compound; space group; case; functional; result
TiNb3B4; Pmm2; S_B defect (site 4 of 4), 1 of 16 replaced; PBEsol; density of states N(E) averaged over approximately E_F ± 0.4 eV 0.248 states/eV per atom
Zr3AlO; Cmcm; neutral Vac_Al defect, cell size N_atoms = 30; HSE06; density of states N(E) averaged over approximately E_F ± 0.4 eV 0.469 states/eV per atom
Pt4PdNi3Ge8; Cm; Cu_Ni defect (site 3 of 3), 1 of 6 replaced; HSE06; density of states N(E) averaged over approximately E_F ± 0.4 eV 0.232 states/eV per atom
W2TiMoS8; P3m1; Sb_Mo defect, 1 of 4 replaced; LDA; density of states N(E) averaged over approximately E_F ± 0.4 eV 0.219 states/eV per atom
CdSe; Fm-3m; Y substituting for Cd, 1 in 16; HSE06; density of states N(E) averaged over approximately E_F ± 0.4 eV 0.059 states/eV per atom
Ta8CuN9; R3m; large pair separation; r2SCAN; "density of states N(E) averaged over approximately E_F ± 0.4 eV 0.261 states/eV per atom; defect pairing energy (negative when pairing is favourable) -0.014 eV"
ZrRuCo2B; P4/mmm; neutral Ru_Co defect, cell size N_atoms = 30; r2SCAN+rVV10; "density of states N(E) averaged over approximately E_F ± 0.4 eV 0.331 states/eV per atom; spin polarization around the Fermi energy -41.73 %; net spin magnetisation per cell 6.964 μ_B; largest atomic spin magnetic moment 0.906 μ_B"
Sc3CoAl3Sn2; P31m; -; r2SCAN+rVV10; density of states N(E) averaged over approximately E_F ± 0.4 eV 0.410 states/eV per atom